First-principles data

| formula | space group | method | result |
|---|---|---|---|
| B2AsN | I-42d | DFT (r2SCAN) | total magnetic moment per atom 0.00 μB per atom |
| NaLiNb2O6 (sodium lithium niobium oxide) | P2/m | DFT (PBE) | mass per unit volume 4.27 g/cc; cohesion energy 5.98 eV per atom |